{"formula": "interstitial C near the polar-face SiO2/4H-SiC interfaces, model 3", "case": "0.9 Å into the amorphous SiO2 from interface 1, the Si face, (0001), of 4H-SiC against SiO2, bonded to 1 C + 1 H at charge +2, bonded to 1 C + 1 H + 1 Si at charge -2", "xc": "HISS", "remark": "one site in one model; shallow levels aren't counted; the defect moves or rebonds away from this site", "stable charge state q at EF = EV (4H-SiC) [e]": 2, "stable charge q for a Fermi energy at the 4H-SiC conduction-band edge [e]": 0.00}